First-principles data

ZrPb2S5Se (P3m1); vdW-DF3-opt2; heat of formation: -0.62 eV/atom